DFT results

crystal, space group, method, remark, result
K2NiP2, Cmcm, HSE06, -, theoretical smallest direct gap 1.87 eV
Ni2ZnAl, Fm-3m, PBE, -, average volume per atom 12.1 Å3/atom
NaCu2InI6, R3, r2SCAN+rVV10, -, average volume per atom 33.2 Å3/atom
LiSb(BO3)2, Pc, r2SCAN, -, average volume per atom 11.2 Å3/atom
Co3Ni4H3, R3, r2SCAN, -, net spin moment 0.73 Bohr magnetons per atom
Li3La3SnSi2, P-62m, r2SCAN, -, net spin moment 0.00 Bohr magnetons per atom
Pd9Al, Cmmm, PBE, -, average volume per atom 15.1 Å3/atom
GeClF3, R3m, DD-r2SCANH with spin-orbit coupling, -, E_g^dir − E_g (DD-r2SCANH) 0.02 eV
K2Tc2F11, I4/mmm, r2SCAN, the magnetic order is undecided, "maximum local magnetic moment 1.30 Bohr magnetons; J_s 0.00 T; magnitude of the spin polarization at the Fermi level 0.0 %; lowest energy among non-FM spin configurations, referenced to FM -1 meV per magnetic atom"
K2ThI6, P-31m, r2SCAN+rVV10, -, formation energy from the elements -1.52 eV per atom
Zr2Mn2TlAl, Cmcm, r2SCAN, -, D_calc 7.79 g/cc; decomposition energy ΔE_d (compound minus competing phases) 37 meV per atom; cohesive energy of the solid 4.17 eV per atom; DOS at E_F 0.47 per eV per atom
Sb2Po3, R-3m, r2SCAN+D4, -, theoretical E_g (freestanding monolayer) 0.36 eV